{"formula": "ordered Ga0.5Al1.5O3", "sg": "R-3, rhombohedral", "xc": "DFT (PBEsol)", "lattice constant a [Å]": 4.849, "lattice constant c [Å]": 13.91, "density [g/cm³]": 4.338, "mean distance to the nearest neighbour [Å]": 1.866}
{"formula": "elpasolite Cs2LiYCl6", "case": "biaxial ε_∥ = +1%, (110) plane", "xc": "MACE-MPA-0 (machine-learned potential)", "energy relative to the unstrained cell [meV/atom]": 0.648, "mean in-plane stress, positive in tension [GPa]": 0.341}
{"formula": "zincblende HgTe", "case": "uniaxial strain ε = +2.4% along [001]", "xc": "DFT (PBEsol)", "density [g/cm³]": 7.839, "mean distance to the nearest neighbour [Å]": 2.827, "shortest distance from Hg to its first shell of neighbours [Å]": 2.827, "longest distance from Hg to its first shell of neighbours [Å]": 2.827, "mean transverse strain [%]": -0.977, "measured": "unstrained HgTe (zincblende, F-43m): density = 8.21 g/cm³"}
{"formula": "Y3TaO7 (yttrium tantalum oxide)", "sg": "Cmmm, orthorhombic", "case": "in the La3TaO7 lattice", "xc": "HSE06@PBE", "calculated band gap [eV]": 5.03}
{"formula": "InNbO4 (indium niobium oxide)", "sg": "P-4m2, tetragonal", "case": "P = 4 GPa", "xc": "DFT (PBE)", "remark": "doubtful", "mean electron effective mass [electron masses]": 0.68}
{"formula": "Si3CGe2", "sg": "P3m1", "case": "-1.5% biaxial strain in the (10-10) plane", "xc": "DFT (PBEsol)", "calculated band gap [eV]": 0.00}
{"formula": "Tl3AsS3", "sg": "R3m, rhombohedral", "xc": "rSCAN", "mean electron effective mass [electron masses]": 0.34}
{"formula": "In5BN6", "sg": "P31m, trigonal", "xc": "PET-OMat-S (machine-learned potential)", "bulk modulus [GPa]": 138}